First-principles data

When O<sub>2</sub> adsorbed on Ru(0001) with a precoverage of 9.8 CO nm⁻² (supercell area of 1.02 nm²) is calculated with rev-vdW-DF2, the nearest surface Ru distance from adsorbate O is 1.97 Å and the oxygen–oxygen bond length in the adsorbate is 1.45 Å.